Relaxed structures from a DFT study of these cases:
- a Si vacancy with added 3 H near the interface of SiO2 on the polar faces of 4H-SiC
- a Si vacancy near the interface of SiO2 on the polar faces of 4H-SiC

They can include metastable forms and reference structures, such as a clean host or a free molecule. Learned potentials proposed many of the starting structures, and made any amorphous part.

A periodic cell (C91H11O63Si119, charge +1), relaxed in r2SCAN:
284
Lattice="11.0972 0 0 -0.4268 11.089 0 -0.8096 0.6209 25.9901" pbc="T T T"
C 4.06 4.634 0.499
C 4.929 1.633 0.639
C 3.173 7.624 0.626
C 7.959 1.039 0.727
C 1.884 2.38 0.749
C 0.97 5.299 0.719
C 6.158 6.861 0.695
C 8.275 9.025 0.694
C 2.316 10.557 0.748
C 10.849 0.109 0.754
C 10.011 3.049 0.776
C 7.031 3.887 0.77
C 9.181 6.064 0.807
C 0.182 8.286 0.795
C 5.302 9.814 0.774
Si 3.623 2.896 1.222
Si 2.752 5.851 1.159
Si 6.593 2.172 1.336
Si 5.737 5.128 1.284
Si 7.852 7.319 1.342
Si 4.877 8.083 1.324
Si 1.894 8.816 1.332
Si 7.032 10.319 1.258
Si 4.031 11.04 1.349
Si 1.457 0.658 1.366
Si 0.603 3.576 1.371
Si 8.735 4.314 1.379
Si -0.227 6.582 1.424
Si 9.981 9.497 1.366
Si 9.631 1.362 1.483
C 2.746 5.839 3.119
C 6.59 2.147 3.228
C 3.615 2.894 3.155
C 5.724 5.108 3.188
C 7.872 7.316 3.228
C 4.875 8.069 3.211
C 1.901 8.802 3.224
C 7.03 10.308 3.183
C 4.03 11.032 3.232
C 1.464 0.664 3.251
C 9.598 1.384 3.322
C 0.614 3.605 3.254
C 8.731 4.352 3.256
C -0.226 6.568 3.281
C 9.996 9.518 3.251
Si 6.166 0.425 3.848
Si 3.18 1.174 3.844
Si 5.304 3.382 3.83
Si 2.335 4.121 3.809
Si 7.433 5.59 3.842
Si 4.444 6.337 3.811
Si 1.492 7.068 3.839
Si 6.587 8.568 3.825
Si 0.206 1.891 3.908
Si 8.294 2.628 3.878
Si 10.441 4.839 3.879
Si 9.578 7.801 3.876
Si 3.602 9.303 3.853
Si 0.614 10.023 3.868
Si 8.722 10.747 3.886
C 6.163 0.412 5.747
C 5.306 3.375 5.737
C 2.335 4.119 5.729
C 7.435 5.591 5.74
C 4.447 6.338 5.721
C 1.487 7.069 5.741
C 6.583 8.562 5.73
C 3.177 1.167 5.753
C 0.194 1.892 5.789
C 8.29 2.626 5.765
C 10.436 4.845 5.765
C 9.578 7.803 5.764
C 3.6 9.299 5.753
C 0.614 10.026 5.768
C 8.718 10.751 5.774
Si 5.721 5.105 6.348
Si 7.857 7.324 6.349
Si 1.475 0.663 6.394
Si 9.573 1.391 6.377
Si 6.577 2.132 6.366
Si 3.605 2.887 6.375
Si 0.632 3.623 6.372
Si 8.72 4.356 6.358
Si 2.755 5.838 6.369
Si -0.222 6.575 6.358
Si 4.877 8.063 6.359
Si 1.9 8.795 6.378
Si 10.004 9.528 6.389
Si 7.008 10.274 6.385
Si 4.03 11.021 6.38
C 8.722 4.352 8.249
C 5.717 5.106 8.238
C -0.219 6.578 8.244
C 7.853 7.33 8.234
C 1.471 0.665 8.292
C 9.57 1.388 8.259
C 6.572 2.123 8.256
C 3.604 2.88 8.283
C 0.634 3.622 8.262
C 2.75 5.835 8.272
C 4.876 8.06 8.261
C 1.896 8.794 8.274
C 10.002 9.532 8.283
C 7.006 10.277 8.284
C 4.026 11.016 8.283
Si 10.029 3.103 8.847
Si 6.98 3.852 8.828
Si 9.155 6.112 8.804
Si 7.866 0.916 8.908
Si 4.873 1.646 8.933
Si 1.902 2.394 8.921
Si 4.023 4.602 8.908
Si 1.046 5.34 8.903
Si 6.151 6.826 8.873
Si 3.173 7.56 8.903
Si 0.19 8.299 8.896
Si 8.288 9.045 8.896
Si 5.3 9.781 8.915
Si 2.324 10.518 8.912
Si -0.671 11.261 8.907
C 10.042 3.086 10.73
C 6.974 3.846 10.687
C 9.166 6.105 10.666
C 7.872 0.922 10.821
C 1.898 2.401 10.834
C 4.027 4.602 10.825
C 1.044 5.332 10.82
C 6.149 6.822 10.78
C 3.171 7.557 10.806
C 0.181 8.288 10.796
C 8.284 9.041 10.807
C 5.301 9.778 10.825
C 2.319 10.517 10.807
C -0.677 11.265 10.809
C 4.871 1.645 10.87
Si 8.71 4.357 11.088
Si 7.859 7.298 11.348
Si 1.466 0.666 11.417
Si 6.596 2.157 11.448
Si 5.757 5.085 11.381
Si -0.256 6.553 11.395
Si 4.872 8.053 11.444
Si 1.886 8.793 11.42
Si 10.003 9.532 11.407
Si 7.007 10.284 11.437
Si 9.577 1.41 11.463
Si 3.592 2.893 11.503
Si 0.602 3.614 11.464
Si 2.754 5.837 11.452
Si 4.016 10.991 11.484
C 8.783 4.289 12.821
C 8.132 7.005 13.185
C 1.472 0.667 13.276
C 5.802 5.065 13.265
C -0.278 6.504 13.304
C 4.791 8.001 13.339
C 1.858 8.791 13.301
C 10.005 9.549 13.287
C 7.044 10.396 13.309
C 6.611 2.182 13.384
C 0.568 3.611 13.423
C 2.764 5.831 13.364
C 4.017 10.972 13.411
C 9.596 1.44 13.452
C 3.575 2.909 13.475
H 6.852 9.411 13.735
Si 7.601 5.36 13.846
H 5.763 8.251 13.767
Si 8.349 2.833 13.901
Si 10.21 4.771 13.87
Si 4.526 6.279 13.923
Si 1.433 7.07 13.917
Si 9.631 7.82 13.897
Si 0.611 10.042 13.906
Si 6.154 0.449 13.984
Si 3.159 1.132 13.979
Si 0.232 1.864 14.014
Si 5.334 3.4 13.969
Si 3.532 9.213 14.038
Si 8.727 10.774 13.964
Si 2.24 4.182 14.063
C 8.709 4.364 15.147
H 1.255 7.138 15.363
O 9.564 7.917 15.515
O 6.061 0.466 15.597
O 2.955 1.009 15.609
O 5.526 3.629 15.595
O 4.829 6.174 15.55
O 0.654 10.208 15.552
O 8.688 10.461 15.583
O 0.436 1.658 15.672
O 1.984 4.492 15.675
O 3.329 8.946 15.656
O 7.043 8.486 15.955
Si 1.531 0.536 16.25
H 8.665 4.414 16.233
Si 8.574 8.986 16.257
H 6.678 7.701 16.377
Si 5.188 4.91 16.527
H 10.424 1.806 17.12
Si 2.405 5.142 17.114
O 2.493 6.758 17.102
Si 3.117 8.262 17.13
Si 6.229 0.808 17.156
O 7.461 1.842 17.311
O 3.884 4.558 17.402
O 6.28 5.316 17.644
O 4.888 1.522 17.734
O 4.604 8.224 17.765
O 8.998 8.998 17.795
O 1.226 11.494 17.846
O 6.097 10.487 17.904
O 10.02 1.553 17.961
O 2.127 9.11 18.088
O 1.508 4.6 18.341
Si 8.616 2.189 18.396
O 8.741 3.813 18.517
Si 5.625 9.123 18.64
O 8.992 6.513 18.718
Si 8.484 8.032 18.991
O 6.865 8.142 18.982
Si 1.498 10.323 18.968
Si 4.565 2.246 19.154
O 3.001 2.623 19.298
Si 5.897 5.074 19.255
O 5.495 3.522 19.419
Si 8.726 5.108 19.497
Si 1.888 3.724 19.673
H 4.848 5.983 19.706
O 0.093 10.008 19.687
O 8.165 1.485 19.781
O 4.884 9.556 19.992
O 7.242 5.276 20.128
O 0.531 3.019 20.206
O 2.536 10.681 20.177
O 5 1.173 20.272
O 9.072 8.592 20.369
O 9.812 4.894 20.661
Si 4.089 10.779 20.674
O 2.441 4.683 20.884
Si -0.976 9.719 20.869
Si 8.678 1.194 21.285
Si -0.507 3.625 21.311
O 9.275 11.023 21.313
O 9.524 2.505 21.736
O 1.051 6.728 21.758
O -0.202 9.069 22.131
O 7.362 0.949 22.215
Si 1.657 5.279 22.182
O 4.538 10.687 22.224
O 0.423 4.242 22.507
Si 0.198 7.655 22.778
Si 5.637 11.54 23.076
O 9.964 6.811 23.203
O 2.542 5.543 23.509
O 5.23 1.586 23.833
O 8.833 4.463 24.091
O 1.142 7.904 24.074
O 4.09 3.704 24.213
O 9.766 2.034 24.311
O 5.09 5.986 24.312
O 3.939 8.179 24.267
O 6.679 8.249 24.271
O 2.387 10.11 24.326
O 8.713 10.373 24.326
O 6.167 10.661 24.309
O 0 11.241 24.325
O 2.625 1.577 24.356
Si 9.588 5.881 24.465
Si 3.682 5.183 24.604
Si 4.072 2.208 24.743
Si 5.326 7.512 24.815
Si 2.447 8.558 24.768
Si 7.32 9.67 24.83
Si 1.5 11.315 24.893
Si 9.633 11.627 24.878
Si 8.798 3.124 25.036
O 7.446 2.141 25.32
O -0.097 5.66 25.281
O 8.545 6.765 25.349
H 0.992 3.012 25.644
H 6.253 4.496 25.665
H -0.648 8.86 25.69
H 4.46 10.443 25.671

A periodic cell (C91H11O63Si119, charge +3), relaxed in r2SCAN:
284
Lattice="11.0972 0 0 -0.4268 11.089 0 -0.8096 0.6209 25.9901" pbc="T T T"
C 4.058 4.631 0.499
C 4.93 1.63 0.641
C 3.178 7.623 0.621
C 10.854 0.105 0.75
C 7.967 1.038 0.711
C 1.886 2.38 0.747
C 0.961 5.284 0.695
C 6.168 6.856 0.692
C 8.284 9.023 0.692
C 2.321 10.558 0.744
C 10.011 3.041 0.77
C 7.028 3.88 0.766
C 9.196 6.048 0.78
C 0.192 8.286 0.789
C 5.305 9.811 0.77
Si 3.623 2.899 1.226
Si 2.758 5.863 1.164
Si 6.583 2.17 1.34
Si 5.732 5.129 1.287
Si 7.848 7.335 1.35
Si 4.879 8.086 1.326
Si 1.904 8.824 1.334
Si 7.028 10.32 1.256
Si 1.458 0.658 1.367
Si 0.594 3.567 1.378
Si 8.731 4.303 1.38
Si -0.223 6.604 1.437
Si 9.981 9.503 1.37
Si 4.03 11.043 1.351
Si 9.633 1.359 1.487
C 2.747 5.835 3.117
C 6.597 2.139 3.226
C 3.62 2.89 3.156
C 5.729 5.102 3.188
C 7.882 7.308 3.226
C 4.881 8.064 3.21
C 1.906 8.8 3.224
C 7.037 10.304 3.181
C 4.036 11.027 3.233
C 1.47 0.662 3.251
C 9.603 1.38 3.323
C 0.618 3.602 3.254
C 8.735 4.348 3.252
C -0.22 6.563 3.278
C 10.004 9.514 3.252
Si 5.305 3.38 3.838
Si 2.338 4.119 3.817
Si 4.447 6.336 3.82
Si 6.589 8.569 3.834
Si 6.167 0.422 3.86
Si 3.183 1.173 3.853
Si 0.209 1.889 3.917
Si 8.296 2.625 3.887
Si 10.441 4.836 3.888
Si 7.435 5.587 3.853
Si 1.5 7.073 3.85
Si 9.579 7.806 3.891
Si 3.606 9.304 3.863
Si 0.619 10.025 3.877
Si 8.724 10.747 3.896
C 5.313 3.37 5.738
C 2.342 4.114 5.728
C 7.442 5.586 5.744
C 4.453 6.333 5.722
C 1.492 7.065 5.743
C 6.591 8.556 5.732
C 6.17 0.406 5.752
C 3.183 1.163 5.756
C 0.2 1.888 5.791
C 8.296 2.622 5.767
C 10.442 4.841 5.766
C 9.585 7.798 5.769
C 3.607 9.295 5.756
C 0.619 10.023 5.771
C 8.724 10.745 5.776
Si 1.482 0.659 6.407
Si 9.581 1.385 6.39
Si 6.587 2.126 6.382
Si 3.613 2.88 6.388
Si 0.64 3.617 6.383
Si 8.73 4.349 6.377
Si 5.731 5.098 6.362
Si 2.762 5.829 6.378
Si -0.215 6.567 6.376
Si 7.867 7.316 6.368
Si 4.886 8.056 6.369
Si 1.906 8.791 6.387
Si 10.012 9.523 6.405
Si 7.018 10.267 6.4
Si 4.037 11.016 6.392
C 5.724 5.103 8.245
C 7.861 7.324 8.244
C 1.475 0.664 8.296
C 9.575 1.382 8.262
C 6.579 2.119 8.265
C 3.611 2.877 8.287
C 0.643 3.62 8.262
C 8.73 4.348 8.253
C 2.755 5.829 8.273
C -0.215 6.574 8.251
C 4.883 8.057 8.265
C 1.898 8.794 8.276
C 10.005 9.527 8.289
C 7.012 10.272 8.292
C 4.03 11.015 8.29
Si 6.994 3.848 8.848
Si 9.164 6.102 8.84
Si 7.875 0.911 8.928
Si 1.91 2.391 8.936
Si 10.041 3.094 8.863
Si 4.034 4.597 8.922
Si 1.05 5.336 8.918
Si 6.165 6.819 8.89
Si 3.177 7.556 8.893
Si 0.193 8.291 8.911
Si 8.294 9.035 8.922
Si 5.307 9.779 8.922
Si 2.329 10.516 8.923
Si -0.665 11.256 8.924
Si 4.882 1.643 8.95
C 10.055 3.08 10.724
C 6.983 3.843 10.7
C 9.159 6.108 10.689
C 7.876 0.92 10.833
C 1.907 2.401 10.84
C 4.036 4.602 10.83
C 1.044 5.332 10.827
C 6.157 6.821 10.791
C 3.149 7.554 10.794
C 0.18 8.287 10.803
C 8.284 9.033 10.822
C 5.3 9.782 10.832
C 2.322 10.518 10.813
C -0.673 11.262 10.815
C 4.878 1.644 10.881
Si 8.731 4.343 11.124
Si 1.464 0.671 11.431
Si 5.765 5.085 11.405
Si -0.263 6.553 11.425
Si 7.875 7.283 11.416
Si 4.873 8.051 11.402
Si 1.878 8.801 11.427
Si 9.999 9.535 11.428
Si 9.584 1.415 11.482
Si 6.603 2.161 11.474
Si 3.596 2.896 11.521
Si 0.603 3.613 11.478
Si 2.755 5.832 11.456
Si 7.013 10.283 11.46
Si 4.011 10.995 11.498
C 8.765 4.284 12.846
C 1.473 0.674 13.285
C 5.832 5.067 13.285
C -0.283 6.519 13.329
C 7.958 7.147 13.295
C 4.569 7.957 13.261
C 1.847 8.789 13.303
C 10.003 9.537 13.297
C 7.016 10.39 13.33
C 6.617 2.191 13.403
C 0.579 3.62 13.426
C 2.778 5.866 13.355
C 4.014 10.987 13.422
C 9.597 1.431 13.458
C 3.587 2.92 13.485
H 6.739 9.416 13.742
Si 7.665 5.37 13.835
H 7.163 7.733 13.765
Si 8.37 2.845 13.919
Si 10.205 4.769 13.886
Si 1.416 7.064 13.932
Si 9.59 7.797 13.906
Si 0.593 10.061 13.926
Si 6.157 0.47 14.002
Si 3.152 1.151 13.996
Si 0.229 1.87 14.027
Si 5.35 3.412 13.998
Si 4.581 6.251 13.968
Si 8.726 10.77 13.988
Si 2.254 4.181 14.083
Si 3.509 9.264 14.091
C 8.733 4.364 15.178
H 1.286 7.144 15.38
O 9.547 7.931 15.528
O 6.054 0.427 15.614
O 2.96 1.02 15.621
O 5.522 3.639 15.619
O 4.815 6.178 15.579
O 0.669 10.218 15.564
O 8.736 10.5 15.609
O 0.444 1.67 15.679
O 2.002 4.508 15.679
O 3.353 8.958 15.69
O 7.077 8.46 15.96
H 6.355 9.039 16.223
Si 1.533 0.552 16.269
H 8.708 4.41 16.263
Si 8.587 9.013 16.275
Si 5.205 4.923 16.566
Si 2.409 5.145 17.136
O 2.475 6.763 17.117
Si 6.227 0.778 17.181
H 10.427 1.821 17.151
Si 3.107 8.258 17.171
O 7.46 1.804 17.323
O 3.888 4.572 17.425
O 6.292 5.296 17.685
O 4.892 1.479 17.775
O 4.588 8.208 17.81
O 8.979 9.014 17.822
O 6.088 10.413 17.866
O 1.229 11.511 17.861
O 10.019 1.541 17.98
O 2.113 9.122 18.1
O 1.504 4.586 18.347
Si 8.611 2.175 18.408
O 8.732 3.796 18.531
O 8.988 6.504 18.723
Si 5.619 9.086 18.695
Si 8.479 8.019 19.002
Si 1.488 10.336 18.983
O 6.861 8.132 19.056
Si 4.568 2.236 19.182
O 3.003 2.611 19.304
Si 5.905 5.06 19.29
O 5.499 3.507 19.443
Si 8.724 5.1 19.502
Si 1.888 3.707 19.676
H 4.854 5.965 19.747
O 0.08 10.027 19.692
O 8.151 1.464 19.79
O 4.883 9.571 20.024
O 0.537 2.999 20.221
O 7.252 5.258 20.161
O 2.523 10.681 20.198
O 4.99 1.177 20.32
O 9.09 8.57 20.38
O 9.823 4.887 20.659
Si 4.07 10.782 20.7
O 2.438 4.669 20.891
Si -0.983 9.718 20.868
Si 8.672 1.185 21.289
Si -0.51 3.615 21.308
O 9.262 11.011 21.336
O 9.517 2.499 21.745
O 1.059 6.727 21.758
O -0.192 9.083 22.137
O 7.362 0.943 22.236
Si 1.649 5.27 22.175
O 4.516 10.68 22.256
O 0.409 4.244 22.518
Si 0.206 7.664 22.76
Si 5.633 11.529 23.076
O 9.965 6.82 23.193
O 2.527 5.536 23.518
O 5.244 1.573 23.864
O 8.823 4.464 24.096
O 1.14 7.905 24.075
O 4.103 3.702 24.221
O 9.764 2.026 24.313
O 5.094 5.98 24.317
O 3.95 8.179 24.268
O 6.704 8.226 24.284
O 2.402 10.112 24.331
O 8.722 10.36 24.33
O 6.164 10.643 24.315
O 0.006 11.232 24.325
O 2.622 1.585 24.36
Si 9.587 5.878 24.428
Si 3.681 5.18 24.587
Si 4.074 2.205 24.736
Si 5.333 7.506 24.802
Si 2.451 8.556 24.75
Si 7.325 9.663 24.818
Si 1.507 11.315 24.881
Si 9.639 11.616 24.864
Si 8.798 3.116 25.025
O 7.446 2.129 25.324
O -0.11 5.697 25.289
O 8.569 6.766 25.359
H 0.994 3.014 25.641
H 6.249 4.485 25.66
H -0.637 8.857 25.684
H 4.464 10.44 25.667

A periodic cell (C91H11O63Si119, net moment 1 μB), relaxed in r2SCAN:
284
Lattice="11.0972 0 0 -0.4268 11.089 0 -0.8096 0.6209 25.9901" pbc="T T T"
C 4.06 4.632 0.499
C 4.931 1.631 0.64
C 3.173 7.622 0.626
C 7.96 1.037 0.727
C 1.885 2.378 0.749
C 0.971 5.297 0.719
C 6.158 6.859 0.694
C 8.276 9.023 0.694
C 2.317 10.556 0.748
C 10.85 0.108 0.753
C 10.013 3.048 0.776
C 7.032 3.885 0.769
C 9.182 6.062 0.807
C 0.183 8.285 0.794
C 5.303 9.812 0.774
Si 3.624 2.895 1.226
Si 2.753 5.849 1.164
Si 6.595 2.171 1.34
Si 5.738 5.126 1.287
Si 7.854 7.317 1.345
Si 4.878 8.081 1.328
Si 1.895 8.814 1.335
Si 7.033 10.317 1.261
Si 1.458 0.657 1.369
Si 0.605 3.575 1.374
Si 8.736 4.313 1.382
Si -0.226 6.581 1.426
Si 9.983 9.495 1.368
Si 4.032 11.038 1.353
Si 9.632 1.361 1.485
C 2.748 5.838 3.118
C 1.466 0.663 3.25
C 6.592 2.146 3.227
C 3.617 2.893 3.154
C 5.726 5.106 3.187
C 7.874 7.314 3.227
C 4.877 8.067 3.211
C 1.902 8.8 3.224
C 9.998 9.516 3.25
C 7.032 10.306 3.183
C 4.032 11.031 3.232
C 9.6 1.383 3.32
C 0.616 3.604 3.253
C 8.733 4.351 3.254
C -0.224 6.567 3.28
Si 3.182 1.173 3.848
Si 5.307 3.382 3.834
Si 2.338 4.12 3.813
Si 7.436 5.589 3.848
Si 4.446 6.336 3.817
Si 1.494 7.067 3.843
Si 6.59 8.566 3.83
Si 6.168 0.423 3.853
Si 0.208 1.89 3.911
Si 8.296 2.627 3.882
Si 10.443 4.838 3.884
Si 9.579 7.799 3.881
Si 3.604 9.302 3.858
Si 0.616 10.021 3.872
Si 8.724 10.745 3.89
C 6.165 0.411 5.747
C 5.308 3.375 5.736
C 2.339 4.119 5.725
C 7.438 5.59 5.74
C 4.45 6.337 5.721
C 1.489 7.068 5.74
C 6.586 8.559 5.731
C 3.179 1.167 5.752
C 0.197 1.891 5.786
C 8.293 2.625 5.763
C 10.439 4.843 5.763
C 9.581 7.801 5.764
C 3.602 9.298 5.753
C 0.616 10.025 5.767
C 8.72 10.749 5.771
Si 1.477 0.663 6.398
Si 9.576 1.389 6.38
Si 6.581 2.133 6.371
Si 3.608 2.887 6.38
Si 0.636 3.622 6.375
Si 8.724 4.354 6.368
Si 5.725 5.106 6.356
Si 2.758 5.837 6.375
Si -0.22 6.572 6.367
Si 7.861 7.321 6.36
Si 4.88 8.061 6.366
Si 1.901 8.793 6.383
Si 10.005 9.526 6.395
Si 7.011 10.272 6.39
Si 4.032 11.021 6.384
C 8.727 4.351 8.245
C 5.722 5.108 8.241
C -0.218 6.576 8.244
C 7.857 7.326 8.237
C 1.472 0.665 8.29
C 9.574 1.386 8.252
C 6.575 2.124 8.254
C 3.608 2.881 8.281
C 0.64 3.622 8.254
C 2.753 5.835 8.271
C 4.878 8.059 8.261
C 1.897 8.794 8.272
C 10.003 9.53 8.281
C 7.009 10.276 8.283
C 4.027 11.018 8.281
Si 10.036 3.1 8.849
Si 6.988 3.855 8.838
Si 9.158 6.106 8.829
Si 7.87 0.917 8.907
Si 4.877 1.648 8.937
Si 1.905 2.396 8.923
Si 4.029 4.605 8.915
Si 1.047 5.34 8.908
Si 6.158 6.828 8.889
Si 3.175 7.56 8.907
Si 0.189 8.295 8.902
Si 8.289 9.039 8.906
Si 5.301 9.781 8.916
Si 2.324 10.518 8.914
Si -0.671 11.259 8.91
C 10.05 3.085 10.71
C 6.979 3.847 10.69
C 9.157 6.108 10.677
C 7.874 0.929 10.814
C 1.903 2.402 10.831
C 4.033 4.606 10.824
C 1.045 5.335 10.819
C 6.156 6.83 10.788
C 3.169 7.561 10.804
C 0.178 8.289 10.795
C 8.284 9.036 10.806
C 5.297 9.783 10.82
C 2.318 10.519 10.805
C -0.676 11.264 10.805
C 4.873 1.648 10.868
Si 8.729 4.343 11.11
Si 1.464 0.669 11.415
Si 5.766 5.094 11.396
Si -0.263 6.551 11.407
Si 7.877 7.285 11.399
Si 4.87 8.058 11.443
Si 1.88 8.793 11.421
Si 9.999 9.534 11.411
Si 7.008 10.277 11.427
Si 9.582 1.418 11.459
Si 6.598 2.163 11.454
Si 3.595 2.899 11.502
Si 0.6 3.614 11.459
Si 2.756 5.839 11.454
Si 4.013 10.996 11.481
C 8.748 4.3 12.833
C 1.466 0.671 13.275
C 5.815 5.087 13.278
C -0.273 6.515 13.313
C 7.986 7.166 13.277
C 4.775 8.049 13.339
C 1.837 8.795 13.3
C 9.998 9.541 13.286
C 7.05 10.506 13.266
C 9.591 1.44 13.443
C 6.604 2.193 13.392
C 0.568 3.617 13.417
C 2.78 5.85 13.36
C 3.998 10.981 13.409
C 3.575 2.92 13.469
H 7.247 7.817 13.735
H 5.719 8.439 13.725
Si 7.65 5.391 13.813
Si 8.36 2.853 13.896
Si 10.198 4.772 13.861
Si 4.545 6.305 13.924
Si 1.421 7.06 13.905
Si 9.61 7.792 13.877
Si 0.594 10.042 13.899
Si 6.131 0.454 13.979
Si 3.149 1.148 13.97
Si 0.225 1.871 14.003
Si 5.336 3.427 13.969
Si 2.243 4.195 14.048
Si 3.499 9.222 14.026
Si 8.736 10.764 13.961
C 8.726 4.371 15.161
H 1.276 7.141 15.354
O 9.549 7.93 15.509
O 0.659 10.212 15.549
O 6.054 0.413 15.602
O 2.953 1.024 15.605
O 5.505 3.635 15.603
O 4.788 6.181 15.557
O 8.736 10.509 15.594
O 0.429 1.662 15.667
O 1.998 4.492 15.669
O 3.341 8.958 15.661
O 7.072 8.482 15.961
H 6.37 9.124 16.103
Si 1.527 0.545 16.236
H 8.705 4.415 16.246
Si 8.594 9.018 16.241
Si 5.19 4.933 16.523
H 10.399 1.775 17.09
Si 2.409 5.144 17.105
O 2.47 6.763 17.114
Si 3.103 8.26 17.124
Si 6.215 0.785 17.156
O 7.442 1.816 17.32
O 3.889 4.579 17.419
O 6.284 5.295 17.652
O 4.877 1.486 17.752
O 4.578 8.215 17.792
O 8.988 9.01 17.795
O 1.223 11.504 17.838
O 10.01 1.545 17.947
O 6.083 10.434 17.868
O 2.114 9.114 18.082
O 1.506 4.595 18.331
Si 8.608 2.174 18.389
O 8.729 3.794 18.531
O 8.985 6.503 18.713
Si 5.615 9.09 18.663
Si 8.478 8.025 18.973
O 6.861 8.138 19.031
Si 1.493 10.332 18.955
Si 4.559 2.24 19.158
Si 5.891 5.063 19.248
O 2.995 2.615 19.298
O 5.492 3.509 19.426
Si 8.713 5.101 19.492
Si 1.883 3.721 19.659
H 4.844 5.968 19.714
O 0.091 10.023 19.686
O 8.164 1.459 19.776
O 4.89 9.568 20.006
O 7.233 5.264 20.132
O 0.526 3.016 20.198
O 2.532 10.681 20.17
O 4.99 1.178 20.291
O 9.089 8.573 20.353
O 9.802 4.888 20.659
Si 4.078 10.782 20.68
O 2.435 4.674 20.879
Si -0.978 9.708 20.858
Si 8.675 1.179 21.28
Si -0.514 3.619 21.3
O 9.266 11.005 21.318
O 9.523 2.492 21.728
O 1.051 6.72 21.757
O -0.199 9.063 22.124
O 7.358 0.942 22.213
Si 1.653 5.269 22.177
O 4.524 10.688 22.233
O 0.416 4.234 22.501
Si 0.199 7.65 22.774
Si 5.633 11.537 23.075
O 9.965 6.809 23.203
O 2.537 5.53 23.506
O 5.233 1.586 23.837
O 8.835 4.461 24.091
O 1.145 7.901 24.069
O 4.092 3.701 24.215
O 9.767 2.032 24.31
O 5.086 5.986 24.309
O 3.939 8.179 24.266
O 6.678 8.247 24.272
O 2.384 10.107 24.326
O 8.712 10.373 24.326
O 6.166 10.657 24.307
O 0.001 11.24 24.325
O 2.628 1.574 24.356
Si 9.589 5.879 24.466
Si 3.679 5.18 24.604
Si 4.074 2.207 24.747
Si 5.325 7.51 24.817
Si 2.446 8.556 24.77
Si 7.319 9.669 24.832
Si 1.501 11.314 24.896
Si 9.634 11.626 24.88
Si 8.8 3.123 25.038
O 7.449 2.139 25.319
O -0.095 5.659 25.279
O 8.545 6.763 25.348
H 0.994 3.01 25.643
H 6.254 4.494 25.664
H -0.646 8.859 25.689
H 4.46 10.441 25.672
